Simulation summary

crystal, space group, case, functional, result
Mg2NiAl3, "P6_3/mmc, No. 194", "V_Al^{0}, calculated in a cell of 36 atoms", r2SCAN meta-GGA, electronic density of states near the Fermi level (within about 0.4 eV) 0.310 states/eV per atom
ZnB2CrO6, "R-3, No. 148", -, r2SCAN meta-GGA, a-axis length 4.609 Å; lattice parameter c 14.34 Å
BeHgZnTe3, "Imm2, No. 44", -, r2SCAN meta-GGA, theoretical band-gap energy 1.22 eV
Pd3Cu7, "C2/m, No. 12", "(100) face, 19.3 Å thick film", r2SCAN meta-GGA, average nearest-neighbor distance ⟨dNN⟩ 2.545 Å; film thickness (nucleus to nucleus) 18.04 Å; smallest interatomic separation 2.483 Å